First-principles data

According to r2SCAN, AgAuF4 (P4/mcc) has a mass per unit volume of 6.98 g cm⁻³, a formation energy ΔEcp relative to the most competing phases of 51 meV atom⁻¹ and an energy of cohesion of 2.87 eV/atom.

At the r2SCAN+U level, Co2TeO6 (P21212) (NSP calculation) shows a formation energy from the elements of -1.10 eV/atom.

According to HSE06, SiTe2 (C222) has a calculated Eg (direct) of 1.37 eV.

At the r2SCAN+rVV10 level, MnOF2·2H2O (C2/m) shows a magnetic moment per atom of 0.00 μ_B/atom.

According to HSE06, LaRhS3 (Pnma) has a magnetic moment per atom of 0.00 μ_B/atom.

At the r2SCAN level, CaYMnGe2 (Cmcm) shows a magnetic moment per atom of 0.00 μ_B/atom.

According to r2SCAN+U+rVV10, NiFeBr4 (P21) has a formation energy from the elements of -0.75 eV/atom.

According to optB86b-vdW, ZrSnSe4 (Imm2) has a mass per unit volume of 5.57 g cm⁻³ and a formation energy ΔEcp relative to the most competing phases of 38 meV atom⁻¹.

According to r2SCAN, MnCr2Se3S (Cm) has a mass per unit volume of 5.12 g cm⁻³, a formation energy ΔEcp relative to the most competing phases of 29 meV atom⁻¹ and an energy of cohesion of 3.89 eV/atom.

At the r2SCAN+U level, CrWO4 (Cmmm) shows a magnetic moment per atom of 0.67 μ_B/atom.

At the r2SCAN level, Cs3Ca2Br4Cl3 (I4/mmm) shows a formation energy from the elements of -2.35 eV/atom.

At the r2SCAN+D4 level, Hg3Se2Br2 (I213) shows a formation energy from the elements of -0.45 eV/atom.

At the PBE level, BaCrFeAs2 (I-4m2) shows a highest magnetic moment on any atom of 2.53 Bohr magnetons, a saturation magnetization of 0.00 T, a magnitude of the spin polarisation P at the Fermi energy of 100 % and a ferromagnetic stabilization energy relative to the lowest competing magnetic order of -46 meV per magnetic atom.

According to HSE06, K2PdO2 (Immm) has a formation energy from the elements of -1.05 eV/atom.

At the HSEsol level, KNaAl2S4 (I422) shows a calculated band gap Eg of 4.36 eV.

At the r2SCAN+U+rVV10 level, NaVF3 (R-3c) shows a formation energy from the elements of -2.98 eV/atom.

According to PBE, HgIn6Bi2 (R-3m) has a mass per unit volume of 8.22 g cm⁻³, a formation energy ΔEcp relative to the most competing phases of 43 meV atom⁻¹, an energy of cohesion of 2.08 eV/atom and an electronic density of states at the Fermi level N(EF) of 0.47 per eV per atom.

According to HSE06, CsInBr4 (I41/a) has a calculated Eg (direct) of 4.22 eV.

At the HSEsol level, ordered Hg0.25Cd0.75Te (P-43m) shows a calculated Eg (direct) of 1.07 eV, a calculated E_gap with SO coupling of 0.76 eV, a mass per unit volume of 6.41 g cm⁻³ and a formation energy ΔEcp relative to the most competing phases of 3 meV atom⁻¹. When Hg0.25Cd0.75Te (alloy, F-43m) is measured, the optical gap is 1.03 eV (film, electrodeposited, annealed at 300 C, optical absorption) and the optical gap is 1.15 eV (film, electrodeposited as x = 0.72, annealed at 300 C with Hg loss, optical absorption).

According to r2SCAN+rVV10, SrN (P-62m) (NSP calculation) has a formation energy from the elements of -0.54 eV/atom.

At the r2SCAN+U, with Yb²⁺ and U = 5 eV level, Yb4Sb2O (I4/mmm) (U: 5, valence: 2) shows an energy position of the topmost occupied 4f state from r²SCAN+U of -0.9 eV.

According to HSE06, NaI (Fm-3m) has a calculated band gap Eg of 4.78 eV. As measured, NaI (Fm-3m) has a band gap of 5.9 eV (300 K, Tl-activated scintillator).

At the r2SCAN level, AlP2O5N (Fmm2) shows a mass per unit volume of 1.89 g cm⁻³, a formation energy ΔEcp relative to the most competing phases of 20 meV atom⁻¹ and an energy of cohesion of 5.58 eV/atom.

According to r2SCAN+U, NiMnF6 (Fm-3m) has a mass per unit volume of 3.49 g cm⁻³ and a formation energy ΔEcp relative to the most competing phases of 36 meV atom⁻¹.